Calculated properties

formula; space group; theory; average volume per atom [A^3/atom]
Nb3SnS8; P-4m2; PBE; 19.8